Simulation summary

MgZnGa in Amm2 / DFT (r2SCAN) / position of the reflectivity dip 610 nm / reflectance R(λ_dip) 64 %
La2SiP4 in P2_1/m / DFT (r2SCAN) / elastic tensor component C11 97.9 GPa / elastic tensor component C12 33.6 GPa / elastic tensor component C13 40.1 GPa / elastic tensor component C22 135 GPa / elastic tensor component C23 43.1 GPa / elastic tensor component C33 96.6 GPa